{"compound": "antipolar orthorhombic (Pbca) HfO2 with C on 1.56% of the anion sites and compensating vacancies on 1.56% of the O sites", "system": "stress-free, Hf32CO62 cell", "method": "DFT (LDA)", "remark": "not checked against measurements", "shortest cell edge in the pseudocubic setting [Å]": 4.954, "median of the three pseudocubic lattice parameters [Å]": 5.023, "largest pseudocubic lattice parameter [Å]": 5.178}
{"compound": "antipolar orthorhombic (Pbca) HfO2 with Ti on 6.25% of the cation sites", "system": "clamped to the polar phase's (001) plane at 0% biaxial strain, in its own lowest orientation, one quasi-random Hf30Ti2O64 cell", "method": "DFT-r2SCAN", "remark": "not checked against measurements", "shortest cell edge in the pseudocubic setting [Å]": 4.988, "median of the three pseudocubic lattice parameters [Å]": 5.011, "largest pseudocubic lattice parameter [Å]": 5.242}
{"compound": "antipolar orthorhombic Pbca HfO2 with an aluminum cation fraction of 12.5% and a compensating oxygen-vacancy concentration of 3.12% of O sites", "system": "lattice-matched to the polar phase's (111) plane under -2% biaxial strain, own minimum-energy orientation, cation disorder from a single Hf28Al4O62 SQS", "method": "DFT-PBEsol", "remark": "not checked against measurements", "shortest cell edge in the pseudocubic setting [Å]": 4.935, "median of the three pseudocubic lattice parameters [Å]": 4.986, "largest pseudocubic lattice parameter [Å]": 5.166}
{"compound": "monoclinic (P21/c) Hf0.75Zr0.25O2 with Sc on 12.5% of the cation sites and compensating vacancies on 3.12% of the O sites", "system": "stress-free, one quasi-random Hf21Zr7Sc4O62 cell", "method": "r2SCAN+rVV10", "remark": "not checked against measurements", "shortest cell edge in the pseudocubic setting [Å]": 5.123, "median of the three pseudocubic lattice parameters [Å]": 5.169, "largest pseudocubic lattice parameter [Å]": 5.274}
{"compound": "antipolar orthorhombic (Pbca) Hf0.5Zr0.5O2 with Sn on 6.25% of the cation sites", "system": "clamped to the polar phase's (001) plane at 0% biaxial strain, in its own lowest orientation, one quasi-random Hf15Zr15Sn2O64 cell", "method": "r2SCAN+rVV10", "remark": "not checked against measurements", "shortest cell edge in the pseudocubic setting [Å]": 5.013, "median of the three pseudocubic lattice parameters [Å]": 5.036, "largest pseudocubic lattice parameter [Å]": 5.255}
{"compound": "Ca/Nb co-doped tetragonal ZrO2 (P42/nmc) with 6.25% Ca and 12.5% Nb on the cation sites", "system": "zero pressure, one Zr26Nb4Ca2O64 SQS", "method": "DFT-r2SCAN", "remark": "not checked against measurements; the tetragonal cell has distorted in this method", "shortest cell edge in the pseudocubic setting [Å]": 5.094, "median of the three pseudocubic lattice parameters [Å]": 5.111, "largest pseudocubic lattice parameter [Å]": 5.308}
{"compound": "P42/nmc-phase ZrO2 whose cation sites are 6.25% Nd and whose O sites are 1.56% vacant, the vacancies compensating the dopant", "system": "lattice-matched to the polar phase's (001) plane under -2% biaxial strain, own minimum-energy orientation, cation disorder from a single Zr30Nd2O63 SQS", "method": "DFT-PBEsol", "remark": "not checked against measurements", "shortest cell edge in the pseudocubic setting [Å]": 4.972, "median of the three pseudocubic lattice parameters [Å]": 5.173, "largest pseudocubic lattice parameter [Å]": 5.188}
{"compound": "Ga/P co-substituted Hf0.5Zr0.5O2 (monoclinic, P21/c) with cation fractions of 9.38% and 9.38%, respectively", "system": "zero pressure, one Hf13Zr13Ga3P3O64 SQS", "method": "DFT-r2SCAN", "remark": "not checked against measurements", "shortest cell edge in the pseudocubic setting [Å]": 5.093, "median of the three pseudocubic lattice parameters [Å]": 5.205, "largest pseudocubic lattice parameter [Å]": 5.371}
{"compound": "antipolar orthorhombic (Pbca) HfO2 with Lu on 6.25% of the cation sites and compensating vacancies on 1.56% of the O sites", "system": "clamped to the polar phase's (001) plane at 0% biaxial strain, in its own lowest orientation, one quasi-random Hf30Lu2O63 cell", "method": "DFT (LDA)", "remark": "not checked against measurements", "shortest cell edge in the pseudocubic setting [Å]": 4.987, "median of the three pseudocubic lattice parameters [Å]": 5.013, "largest pseudocubic lattice parameter [Å]": 5.188}
{"compound": "P42/nmc-phase ZrO2 whose cation sites are 12.5% Ga and whose O sites are 3.12% vacant, the vacancies compensating the dopant", "system": "lattice-matched to the polar phase's (111) plane under 0% biaxial strain, own minimum-energy orientation, cation disorder from a single Zr28Ga4O62 SQS", "method": "DFT (LDA)", "remark": "not checked against measurements; the tetragonal cell is distorted, and is tetragonal only on average", "shortest cell edge in the pseudocubic setting [Å]": 5.020, "median of the three pseudocubic lattice parameters [Å]": 5.047, "largest pseudocubic lattice parameter [Å]": 5.127}